Computed values

NaNiFeO4 (space group No. 10) by r2SCAN (remark: the magnetic order is undecided) -> largest atomic moment 3.87 μB, magnetisation 0.45 T, size of the spin polarisation at Fermi level 100 %, lead of parallel spins over the best other order 0.0 meV per magnetic atom
high tridymite (silica) by PBE -> density 1.92 g/cm³, energy above competing phases 15 meV/atom, cohesive energy 6.37 eV/atom; vs experiment: density = 2.2 g/cm³ (high tridymite, high-temperature form); SiO2 (phase not stated): cohesive energy = 433 kcal/mol, or 6.26 eV per atom
LaTeBr (space group No. 129) by r2SCAN+rVV10 -> volume 31 Å³/atom
Ca2NiN2 (space group I4/mmm) by r2SCAN -> energy of formation -0.9 eV/atom
Hf2NiPt (space group No. 11), spin-restricted by r2SCAN -> energy of formation -0.8 eV/atom
MgAl3ZrN5 (space group No. 160) by HSE06 -> computed least direct gap 3.37 eV
CsPbF3 (space group R3c) by r2SCAN -> density 5.97 g/cm³, energy above competing phases -15 meV/atom, cohesive energy 3.93 eV/atom; vs experiment: CsPbF3 (Pm-3m): density = 6 g/cm³
Sc2O2(SO4) (space group No. 15) by r2SCAN+rVV10 -> volume 10 Å³/atom
TaMoS (space group No. 129) by r2SCAN+rVV10 -> energy of formation -0.4 eV/atom
RbAuUNTe (space group No. 129) by r2SCAN -> energy of formation -1.2 eV/atom
Co4NiPt (space group No. 38) by r2SCAN -> largest atomic moment 2.01 μB, magnetisation 1.42 T, size of the spin polarisation at Fermi level 51 %, lead of parallel spins over the best other order 164 meV per magnetic atom
Sc3Ni2Cu5Zn4 (space group No. 166) by r2SCAN -> bulk modulus 117 GPa
RbNaCu6S4 (space group P-1), gap: HSE06, wavelength: 589, thickness: 500 by r2SCAN with independent particles and HSE06's gap, where absorption reaches 1 per μm -> photon energy at which absorption reaches 1 per μm 1.57 eV
Sr2Ir2Zn (space group No. 71) by r2SCAN -> volume 23 Å³/atom
Rb2NaIrH6 (space group Fm-3m) by r2SCAN+rVV10 -> energy of formation -0.4 eV/atom
AgGa2Te3I (space group Cm) by r2SCAN -> volume 34 Å³/atom